1. AuTe2I in No. 51, r2SCAN structure, axes b < c < a: LAK + Boltzmann transport with a constant relaxation time (remark: the same calculation in r2SCAN missed its lab check on Hall coefficients for a constant mean free path; without dispersion, so weakly bound layers or chains may lie too far apart; its Fermi surface is small, so slight doping could change this greatly; so anisotropic that a polycrystal's value can lie far from the mean) ordinary low-field Hall coefficient RH for B ∥ a at 295 K (negative for electrons) 247 ×10⁻¹⁰ m³/C, ordinary Hall coefficient for B ∥ b and ωcτ ≪ 1 at 295 K (RH < 0 for electrons) -694 ×10⁻¹⁰ m³/C, ordinary Hall coefficient R0 in the low-field limit (T = 295 K, H ∥ c, negative for electrons) -121 ×10⁻¹⁰ m³/C, ordinary Hall effect (OHE) coefficient averaged over orientations at 295 K (weak field, negative for electrons) -189 ×10⁻¹⁰ m³/C
2. gas-phase reaction Zr(NH2)4 → Zr(NH2)3 + NH2: a collision-limit estimate on r2SCAN-D4//PBE0-D3(BJ) (remark: not checked against measurements) maximum possible log10 k∞ at 200 °C, k∞ in s⁻¹ -25.5, maximum possible log10 k∞ at 300 °C, k∞ in s⁻¹ -18.0, maximum possible log10 k∞ at 400 °C, k∞ in s⁻¹ -12.7
3. anatase TiO2 with 2 Ga for Ti and 2 interstitial Li in 8 formula units, lowest arrangement found, stress-free: DFT (PBEsol) (remark: the same calculation in r2SCAN+rVV10 missed its lab check; functionals give different forms of the rutile cell; these methods wrongly put other TiO2 phases below rutile) relative energy (rutile = 0) -62.9 meV per formula unit
4. a-In–Ga–Zn–O with cation ratio In:Ga:Zn = 2:3:1, O atom (bonded to 3 Ga; 3.64 Å from the defect) at interstitial H (charge +1; as a hydroxyl; nearest metals Ga at 2.4 Å, In at 2.4 Å, Zn at 2.5 Å, Ga at 2.6 Å and Ga at 2.9 Å): DFT (r2SCAN) (remark: such values missed their lab check; a learned potential made the glass) NQCC C_Q for ¹⁷O 4.58 MHz, EFG asymmetry parameter η 0.45
5. α-cristobalite SiO2(101) terminated by 4.9 non-geminal single silanol groups per nm², reaction O-AlMe(OiPr)* + NH3 → O-Al(NH2)(OiPr)* + CH4 (co-reactant's ligand exchange; following O-H* + AlMe2(OiPr) → O-AlMe(OiPr)* + CH4; the grafted Al is bonded to one O and one OH of the surface), 1.63 nm² cell: ωB97M-V//r2SCAN+rVV10 (remark: not checked against measurements) reactant adsorption energy (negative if bound) -0.79 eV, reaction energy after desorption of the gaseous product, relative to the separated reactants -0.65 eV, reaction energy at the most stable site found, from separated reactants to separated products -0.90 eV, energy change from separated reactants to products still adsorbed on the surface -0.82 eV, desorption energy of the gaseous product 0.17 eV
6. HfO2 (amorphous, 6.7 surface OH per nm²), N atom (bonded to 2 C, and to Hf of the surface) of intact adsorbed imidazole, coverage 0.84 per nm²: HSE06 ΔSCF on r2SCAN+rVV10 geometries (remark: its lab check passed, but had no case like this; one small patch, and a learned potential made the glass) nitrogen 1s ionisation energy referred to the adsorbate-free surface's vacuum level after calibration against a single measured line 404.10 eV
7. Mo(CO)6 on an unpassivated Si(100) wafer surface, p(2×2) with buckled dimers, coverage 0.85 per nm², intact: r2SCAN+rVV10 (remark: at best metastable, as a reacted form is lower in r2SCAN+rVV10) d_min(C_ads-Si_surf) 1.96 Å, d_min(O_ads-Si_surf) 1.83 Å, largest change in carbon-oxygen bond length on adsorption 0.167 Å, largest change in molybdenum-carbon bond length on adsorption -0.111 Å
8. clean Si(001)-2x1, one Ge in the nearest non-bonded like site of the top layer, reaction SiH2Cl2(g) → SiHCl2* + H* (dissociative adsorption) at the two atoms of one dimer (bare Si and bare Si), 2.36 nm² cell: RPBE//r2SCAN+rVV10 (remark: r2SCAN+rVV10 missed its lab check on barriers) energy barrier measured from the adsorbed state 0.20 eV, energy of the transition state above the separated reactants 0.37 eV, reverse barrier height Eb,rev 1.99 eV, maximum uphill energy along the reaction pathway, from any state to any later one 0.37 eV
9. substitutional F on the O site in amorphous In-Ga-O (In:Ga = 1:5), at an O site originally bonded to Ga at 1.85 Å, Ga at 1.90 Å, Ga at 1.91 Å: HSE06 (relaxed in HSE06) (remark: a learned potential made the glass; not checked against measurements; one site in one model) energy of reaction of ½F2 with the oxygen vacancy of charge 0 to give a filled site of charge +1 (Fermi level at the bottom of the conduction band, negative if energetically favourable) -3.62 eV, energy of reaction of ½F2 with the oxygen vacancy of charge +2 to give a filled site of charge +1 (Fermi level at the bottom of the conduction band, negative if energetically favourable) -4.27 eV
10. (40-43)[1-210] STGB in hcp Ru: DFT (r2SCAN) shortest Ru–Ru interatomic distance 2.47 Å
11. wurtzite AlN in No. 186, point defect Se_N, charge +1, no free-carrier scattering, 1e20 defects/cm³: HSE06 (partly with r2SCAN force constants) + T-matrix and Boltzmann transport (remark: the same calculation in r2SCAN missed its lab check on dopants that give free carriers; the defect's scattering is probably a little low) 300 K lattice thermal conductivity k⊥c 131 W/(m·K), κL ∥ c at 300 K 130 W/(m·K)
12. Cu2O(100) with 5.6 bridging OH per nm² (a model of copper's native oxide), carrying the product of Mo(CO)6 → Mo(CO)5* + CO, reaction Mo(CO)5* + H2 → Mo(CO)4(H2)* + CO, 1.43 nm² cell, gas at 10 Pa: transition-state theory on rev-vdW-DF2//r2SCAN+rVV10 (remark: not checked against measurements; a lower path may exist; the ligand could probably leave far faster unaided) log10 of the net rate per site in s⁻¹ at 150 °C, ignoring competing reactions -8.5, log10 of the net rate per site in s⁻¹ at 250 °C, ignoring competing reactions -5.8, log10 of the net rate per site in s⁻¹ at 350 °C, ignoring competing reactions -4.1, log10 of the net rate per site in s⁻¹ at 450 °C, ignoring competing reactions -2.9
13. Al in Fm-3m, free-standing 2.1 nm diameter [111] nanowire, 151 atoms per repeat, 300 K, current along the wire: RPBE on rescaled r2SCAN geometries (remark: not checked against measurements; the k-mesh may miscount a channel) ballistic conductance at E − EF = -0.2 eV 26.9 G₀, ballistic conductance at E − EF = -0.1 eV 31.1 G₀, ballistic conductance at E − EF = +0.1 eV 31.5 G₀, ballistic conductance at E − EF = +0.2 eV 28.3 G₀
14. GaN in No. 186, ordered alloy with Be substituting for 1 of 8 Ga atoms, wurtzite structure, neutral Ga7BeN8 cell of symmetry P3m1, in tension along [0001], other stresses relaxed: RPBE (remark: past the peak, where the crystal may have given way) true stress σ at a tensile strain of 8.8% 16.5 GPa
15. gas-phase dissociative ionization e⁻ + TeH(OEt) → TeH + OEt⁺ (rearranged) + 2 e⁻: ωB97M-V//ωB97X-D3(BJ) (remark: not checked against measurements) thermochemical threshold at 0 K 8.20 eV
16. a vacancy of Se beside a vacancy of Se in the same plane in free-standing monolayer 2H-WSe2: r2SCAN+rVV10 (remark: not checked against measurements) E_f(q = 0), referenced to bulk Se 5.74 eV, E_f (q = 0, W-rich) 4.12 eV, E_f (q = 0, Se-rich) 5.74 eV